Computed values

Calculations on a surface Ru atom (bonded to H and 9 Ru, and to C of the adsorbate; 0.1 Å above the adsorbate-free surface's top heavy atom) beside reacted Hf(MeCp)2Me(OMe) (split into C13H17HfO (on Ru) and CH3 (on Ru)) on bare Ru(0001) (coverage 0.63 per nm²) with r2SCAN on r2SCAN+rVV10 geometries (remark: other products may be lower) yield a Bader effective charge of ruthenium in the ground state of -0.02 e and a Ru Bader charge (core-hole state, incl. hole charge) of -0.28 e.
Calculations on a surface Ru atom (bonded to 6 Al and 4 Ru, and to F of the adsorbate; level with the adsorbate-free surface's top heavy atom) beside intact adsorbed TiF4 on bare RuAl(110) (coverage 1.00 per nm²) with r2SCAN on r2SCAN+rVV10 geometries yield a Bader effective charge of ruthenium in the ground state of -1.54 e and a Ru Bader charge (core-hole state, incl. hole charge) of -1.41 e.